First-principles data

## silicon (100) surface in the 2×1 reconstruction with one fluorine atom at each end of every dimer, etch step (*O)(*Si)(*SiF)SiF + HF(g) → (*O)(*Si)SiF2 + *SiHF (HF breaking the Si-Si dimer bond; O inserted in one of its back bonds), cell area 1.18 nm²
transition-state theory on r2SCAN+rVV10 results
remark: this method missed its lab check on barriers
common logarithm of the rate coefficient in s⁻¹ for crossing the barrier from the adsorbed state at 25 °C: -13.9
common logarithm of the rate coefficient in s⁻¹ for crossing the barrier from the adsorbed state at 250 °C: -2.7
common logarithm of the rate coefficient in s⁻¹ for crossing the barrier from the adsorbed state at 600 °C: 3.2

## α-cristobalite SiO2(101) surface with 4.9 single silanol groups per nm², band of the bend of CH bonded to two C and Ir (the 4th highest in wavenumber of 8 such; one mode per cell) at the reacting site after the step O-H* + Ir(EtCp)(cod) → O-Ir(cod)* + EtCpH (cod = 1,5-cyclooctadiene), 1.6 nm² surface cell
r2SCAN+rVV10 results
remark: the product may have lower forms
contrib. of named motion to band: 54 %